DFT results

At the r²SCAN+rVV10//rev-vdW-DF2 level, NH₃* + F* -> NH₂* + HF* on Mo (321) (remark: the same calculation in rev-vdW-DF2 missed its lab check) shows an activation energy relative to the separately adsorbed reactants of 1.20 eV. At the r²SCAN+rVV10//rev-vdW-DF2 level, cyclo[C(CHCH₃)CHCHCHCH]* + O* → cyclo[C(CHCH₂)CHCHCHCH]* + OH* on Ir(111) (remark: the same calculation in rev-vdW-DF2 missed its lab check; a lower path, on which other bonds change too, may exist) shows an activation energy relative to the separately adsorbed reactants of 1.71 eV. At the rev-vdW-DF2 level, the reaction cyclo[C(CCH3)CHCH(O)CHCH]* + O* → cyclo[C(CCH2)CHCH(O)CHCH]* + OH* on Ru(10-11) (remark: this method missed its lab check) shows an activation energy relative to the separately adsorbed reactants of 1.34 eV. At the optB88-vdW//rev-vdW-DF2 level, the reaction TaCl₅* + H* → TaCl₄* + HCl* on Al-terminated Al₃Ta(110) (remark: the same calculation in rev-vdW-DF2 missed its lab check; only an estimate, as no saddle converged) shows an activation energy relative to the separately adsorbed reactants of 0.82 eV. At the rev-vdW-DF2 level, CH₂C(O)CCHCHC* + O* -> CHC(O)CCHCHC* + OH* on Rh (211) (remark: this method missed its lab check) shows an activation energy relative to the separately adsorbed reactants of 1.32 eV. At the r²SCAN+rVV10//rev-vdW-DF2 level, WO(OH)* + H* -> WO* + H₂O* on W (110) (remark: the same calculation in rev-vdW-DF2 missed its lab check; the saddle is only one stage's, and another may be higher; DFT didn't follow the whole path) shows an activation energy relative to the separately adsorbed reactants of 2.66 eV. At the RPBE//rev-vdW-DF2 level, the surface reaction Al(CH₃CH(CH₂)CH₃)(ads) + H(ads) → Al(ads) + CH₃CH(CH₃)CH₃(ads) on NiAl(110) with Al/Ni termination shows an activation energy relative to the separately adsorbed reactants of 1.85 eV. At the r²SCAN+rVV10//rev-vdW-DF2 level, the reaction Rh(CH3CH(CH2)CH3)(PF3)2* + H* → Rh(PF3)2* + CH3CH(CH3)CH3* on Al/Rh-terminated RhAl(110) (remark: the same calculation in rev-vdW-DF2 missed its lab check) shows an activation energy relative to the separately adsorbed reactants of 0.39 eV.